SrZnO2 (P3121), holes in the valence band by HSE06+SOC => maximum PF/τ at 300 K 17 ×10¹⁰ W/(m K² s), maximum PF/τ at 600 K 25 ×10¹⁰ W/(m K² s), maximum PF/τ at 900 K 26 ×10¹⁰ W/(m K² s)